Computed values

rSCAN predicts that Si-I has a highest zone-centre vibration of the computed cell of 518.7 cm⁻¹.
GGA-PBE gives the (110) B2 AlCo surface (Pm-3m) (10.1 Å slab) a mean distance to the nearest neighbour of 2.445 Å, a distance between the film's outermost nuclei of 8.301 Å and a shortest distance between two atoms of 2.405 Å.
r²SCAN gives the (100) surface of Co2NiSi6 (I4/mmm) (3.8 Å film) a work function of 4.80 eV.
GGA-PBE gives a film with its surfaces parallel to the (11-20) planes of Ge₃C (about 7 Å thick, with silicon in place of the outermost germanium) a mean distance to the nearest neighbour of 2.086 Å, a height between the outermost atoms of 6.711 Å and a distance from a replaced site to the nearest atom of the rest of the film of 2.412 Å.
GGA-PBEsol predicts that AlIn₄AsP₃Sb (P1) has a hole mass (harmonic mean over directions) of 0.110 m_e and an energy of mixing from In4AlP4Sb and In4AlAs4Sb in the I-4 structure of 0.985 meV/atom.
GGA-PBE gives a bismuth dopant on a tantalum site in a sheet of MoTaSe₄ (Bi doping level: 25%) a height between the outermost atoms of 3.472 Å, a mean distance from the doped site to its 6 nearest neighbours of 2.847 Å and a change in area per atom of 3.678 %.
GGA-PBE predicts that a neutral Ti-on-Ge antisite in GeTiO4 (F-43m) (24-atom cell) has a calculated widest gap near the Fermi level of 3.922 eV and a calculated gap between filled and empty levels of 3.922 eV.
GGA-PBEsol gives Ni₂Co₆SiGe₃ (Pm) a density of states within about 0.4 eV of the Fermi level of 0.930 states/eV per atom, a spin polarisation near the Fermi level of -21.40 %, a largest spin moment on one atom of 0.617 μB and an energy of mixing from Co3NiGe2 and Co3NiSi2 in the Pm structure of 7.861 meV/atom.
LDA gives Cl substituting for O (site 3 of 3) in Ta2O5 (Cmmm) (1 in 20) a substitution energy of 3.52 eV.
PET-OMAD-S (machine-learned potential) predicts that the (11-20) CuPt-ordered AlGaAs₂ surface (6.0 Å slab) has a surface energy of 0.74 J/m².
PET-OMat-S (machine-learned potential) predicts that the (11-20) Cd₂SeTe surface (P3m1) (9.1 Å slab) has a surface energy of 0.16 J/m².
SevenNet-0 (machine-learned potential) gives GaAlO3 (R3c) a volume of 9.4 Å³ per atom.
In the lab, ZrSSe (P-3m1) shows a band gap of 1.46 eV (single crystal, n-type, approximate). HSE gives a neutral sulfur-on-selenium antisite defect (site 2 of 3) in ZrSSe (P3m1) (36-atom supercell) a calculated widest gap near the Fermi level of 0.901 eV and a calculated gap between filled and empty levels of 0.901 eV.
GGA-PBE gives the (11-20) surface of CdZn3O4 (P3m1) (5.0 Å film) a mean distance to the nearest neighbour of 1.945 Å, a distance between the film's outermost nuclei of 3.732 Å and a shortest distance between two atoms of 1.875 Å.
PBE+D3(BJ) predicts that a neutral Li vacancy in LiGaS2 (R3m) (28-atom cell, from the pure elements) (remark: doubtful: it includes the strain energy of another functional's geometry) has a defect formation energy of 3.54 eV.
GGA-PBEsol gives the (11-20) AlInAsSb surface (P3m1) (8.6 Å slab) a surface energy of 0.51 J/m².